Computed values

amorphous SiO2 with 4.1 OH per nm², reaction [C4H7O2]* + Mo(CO)6 → [C4H7O2]Mo(CO)5* + CO at a full inhibitor layer of butanoic acid (bound by nPrCOOH + OH* → C4H7O2* + H2O; 3.4 per nm²), less one molecule per cell,, 1.45 nm² cell by r2SCAN+rVV10 (remark: not checked against measurements; a higher saddle may lie on the way; an unconfirmed saddle; one patch of a glass that a learned potential made; the slab has a lower form) => apparent activation energy relative to the separated reactants 0.56 eV, activation energy E_a referenced to the adsorbed state 1.27 eV
amorphous Al2O3 with 7.2 OH/nm², reaction [C2H3O2]* + WF6 → F* + [C2H3O2]WF5* at a full inhibitor layer of acetic acid (bound by AcOH + OH* → C2H3O2* + H2O; 5.4 per nm²), 1.11 nm² surface unit cell by optB88-vdW//r2SCAN+rVV10 (remark: not checked against measurements; an unconfirmed saddle; one patch of a glass that a learned potential made; other bonds change too; the reference layer relaxed to a lower form; the slab has a lower form) => apparent activation energy relative to the separated reactants 0.87 eV, activation energy E_a referenced to the adsorbed state 1.31 eV
Ru (0001), bare, reaction [C4H7O]* + Hf(NMe2)4 → NMe2* + [C4H7O]Hf(NMe2)3* (Hf(NMe2)4 = tetrakis(dimethylamido)hafnium) at a full inhibitor layer of butanal (bound by butanal → C4H7O* + ½ H2; 3.8 per nm²), less one molecule per cell,, 1.57 nm² surface unit cell by rev-vdW-DF2//r2SCAN+rVV10 (remark: not checked against measurements; from a constrained structure, not a true saddle) => apparent activation energy relative to the separated reactants 0.00 eV, activation energy E_a referenced to the adsorbed state 0.55 eV
β-Si3N4(0001) with 6.0 × 10¹⁴ OH/cm² and 6.0 × 10¹⁴ NH/cm², etch step (*N)SiF3 + HF(g) + NH3(g) → *NH + NH3(g) + SiF4(g) (HF breaking the last Si-N back bond, with NH3 as the proton's relay; once the site has reacted with 2 HF), 1.50 nm² supercell by HSE06-D3(BJ)//r2SCAN+rVV10 (remark: r2SCAN+rVV10 missed its lab check on barriers; the surface is metastable, as it has a lower form) => E_TS (relative to separated reactants) -0.15 eV, reverse activation energy from an intermediate 1.73 eV, overall E_a (max. rise from any state to a later one, incl. desorption) 1.37 eV
bare W(110), reaction [C6H4N3]H* + HfCp(NMe2)3 → [C6H4N3]Hf(C5H5)(NMe2)2* + HNMe2 (HfCp(NMe2)3 = (cyclopentadienyl)tris(dimethylamido)hafnium) at a full inhibitor layer of benzotriazole (bound by benzotriazole → C6H5N3*; 2.0 per nm²), 1.48 nm² cell by optB88-vdW//r2SCAN+rVV10 (remark: not checked against measurements; a spectator ligand has slipped on or left its metal; from a constrained structure, not a true saddle) => apparent activation energy relative to the separated reactants -0.06 eV, activation energy E_a referenced to the adsorbed state 1.28 eV